Simulation summary

Calculations on a Br atom (in Br3Hf; bonded to Hf) of reacted HfBr4 (split into Br3Hf (on Hf and O) and Br (on Hf)) on hydroxylated monoclinic HfO₂ (1̄11) facet with 2.3 terminal OH and 2.3 μ-OH groups per nm² (adsorbed at an areal density of 0.76/nm²) with r²SCAN+rVV10 (remark: other products may be lower) yield an interatomic distance between bonded Br and Hf atoms of 2.50 angstrom and a height z (z = 0 at the top heavy atom of the adsorbate-free surface) of 2.7 angstrom.